DFT results

Sc<sub>6</sub>IrO<sub>12</sub> (space group R-3, #148) by hybrid DFT (HSE06) -> compression modulus 178 GPa
BaSrAg<sub>8</sub>Zn<sub>2</sub> (space group P-6m2, #187) by DFT (PBEsol) -> compression modulus 72 GPa
Sc6Ru5Sn (space group Immm) by DFT (PBEsol) -> compression modulus 144 GPa
CoNi<sub>3</sub>Pt<sub>4</sub> (space group P1, #1) by SevenNet-l3i5 (machine-learned potential) -> compression modulus 226 GPa
TaNb<sub>3</sub>Pt<sub>5</sub> (space group Imm2, #44) by PET-OMat-S (machine-learned potential) -> compression modulus 218 GPa
Nb2Pt2S6TeSe (space group Cm) by r2SCAN+D3(BJ) -> compression modulus 51 GPa
MgCuP (space group P6<sub>3</sub>mc, #186) by PET-MAD-S 1.6+D3(BJ) (machine-learned potential) -> compression modulus 97 GPa
Ti<sub>2</sub>CoCu<sub>3</sub>Al<sub>2</sub> (space group Pm, #6) by PET-OMat-S (machine-learned potential) -> compression modulus 130 GPa
Sr<sub>2</sub>PbS<sub>3</sub> (space group C2/c, #15) by SevenNet-l3i5 (machine-learned potential) -> compression modulus 50 GPa
Cd2Hg4S5Te (space group P3) by PET-OMat-S (machine-learned potential) -> compression modulus 47 GPa
NaLiCuAs (space group Ama2, #40) by DFT (PBEsol) -> compression modulus 38 GPa
B<sub>3</sub>N<sub>2</sub>P (space group I-4m2, #119) by DFT (PBEsol) -> compression modulus 274 GPa
Li<sub>4</sub>Sr<sub>4</sub>Bi<sub>3</sub>Sb (space group I4mm, #107) by DFT (PBEsol) -> compression modulus 33 GPa
HfPdGe (space group Pnma) by DFT (r2SCAN) -> compression modulus 168 GPa
In3Ga3P2As4 (space group Pm) by PET-OMat-S (machine-learned potential) -> compression modulus 57 GPa
Rb<sub>8</sub>Na<sub>4</sub>BiAs<sub>3</sub> (space group Imm2, #44) by DFT (PBEsol) -> compression modulus 14 GPa
Ca<sub>3</sub>Ga<sub>2</sub>O<sub>6</sub> (space group I4/mmm, #139) by SevenNet-0 (machine-learned potential) -> compression modulus 125 GPa
Cd3ZnSSe3 (space group Amm2) by DFT (PBEsol) -> compression modulus 56 GPa
CdHg2Te3 (space group Pmm2) by DFT (PBEsol) -> compression modulus 42 GPa
InGaAl2S6 (space group R3) by PET-OMat-S (machine-learned potential) -> compression modulus 84 GPa
cubic barium zirconium oxide (space group Pm-3m, #221) by MACE-MPA-0 (machine-learned potential) -> compression modulus 150 GPa
Mo<sub>3</sub>Ge<sub>2</sub>Si<sub>4</sub> (space group I4/mmm, #139) by hybrid DFT (HSE06) -> compression modulus 215 GPa
Sr<sub>5</sub>Bi<sub>2</sub>O<sub>2</sub> (space group P4/mmm, #123) by DFT (r2SCAN) -> compression modulus 46 GPa
Cd2Hg2ZnTe5 (space group I-4m2) by DFT (PBEsol) -> compression modulus 43 GPa
MgZr2Ti (space group P4/mmm) by EAM (force field) -> compression modulus 102 GPa
Mg<sub>2</sub>HgZnS<sub>4</sub> (space group I-42m, #121) by PET-OMat-S (machine-learned potential) -> compression modulus 57 GPa
mercury(II) selenide (space group Cmc2<sub>1</sub>, #36) by vdW-DF2 -> compression modulus 33 GPa [observed: HgSe (F-43m): bulk modulus 53.8 GPa]
Co<sub>4</sub>Pt<sub>3</sub>Pd<sub>2</sub>Ni (space group P4/mmm, #123) by EAM (force field) -> compression modulus 211 GPa
germanium(IV) selenide (space group Fdd2, #43) by DFT (r2SCAN) -> compression modulus 20 GPa
Pt<sub>2</sub>Cu<sub>5</sub> (space group C2/c, #15) by DFT (PBEsol) -> compression modulus 199 GPa
La<sub>4</sub>RuZn<sub>2</sub> (space group C2/m, #12) by PET-OMAD-S (machine-learned potential) -> compression modulus 54 GPa
Ag3In2GaSe6 (space group C2) by PET-OMat-S (machine-learned potential) -> compression modulus 46 GPa